Simulation summary

| compound | system | functional | remark | result |
|---|---|---|---|---|
| gaseous NbF2Cl2 | name: dichlorodifluoroniobium | ωB97M-V//ωB97X-D3(BJ) | a ground state's spin is unsure | Nb 4d component of the MO hosting the attached electron after geometry relaxation of the anion 72 %; Cl 3p component of the MO hosting the attached electron after geometry relaxation of the anion 11 %; F 2p component of the MO hosting the attached electron after geometry relaxation of the anion 9 %; portion of the geometry-optimised anion's extra-electron orbital falling outside the shells occupied in the free atoms 8 %; RMS radius of the excess-electron orbital in the relaxed anion 1.4 Å |
| gaseous NbF3Cl2 | name: dichlorotrifluoroniobium | ωB97M-V//ωB97X-D3(BJ) | - | Nb 4d component of the MO hosting the attached electron after geometry relaxation of the anion 67 %; Cl 3p component of the MO hosting the attached electron after geometry relaxation of the anion 17 %; F 2p component of the MO hosting the attached electron after geometry relaxation of the anion 9 %; portion of the geometry-optimised anion's extra-electron orbital falling outside the shells occupied in the free atoms 8 %; RMS radius of the excess-electron orbital in the relaxed anion 1.5 Å |
| gaseous NbCl3 | name: niobium trichloride | ωB97M-V//ωB97X-D3(BJ) | - | Nb 4d component of the MO hosting the attached electron after geometry relaxation of the anion 82 %; Cl 3p component of the MO hosting the attached electron after geometry relaxation of the anion 13 %; portion of the geometry-optimised anion's extra-electron orbital falling outside the shells occupied in the free atoms 4 %; RMS radius of the excess-electron orbital in the relaxed anion 1.5 Å |
| gaseous NbF5(NH3) | name: amminepentafluoroniobium | ωB97M-V//ωB97X-D3(BJ) | - | Nb 4d component of the MO hosting the attached electron after geometry relaxation of the anion 70 %; F 2p component of the MO hosting the attached electron after geometry relaxation of the anion 20 %; portion of the geometry-optimised anion's extra-electron orbital falling outside the shells occupied in the free atoms 10 %; RMS radius of the excess-electron orbital in the relaxed anion 1.3 Å |
| gaseous NbCl5(CO) | name: carbonylpentachloroniobium | ωB97M-V//ωB97X-D3(BJ) | - | Nb 4d component of the MO hosting the attached electron after geometry relaxation of the anion 62 %; Cl 3p component of the MO hosting the attached electron after geometry relaxation of the anion 28 %; portion of the geometry-optimised anion's extra-electron orbital falling outside the shells occupied in the free atoms 6 %; RMS radius of the excess-electron orbital in the relaxed anion 1.8 Å |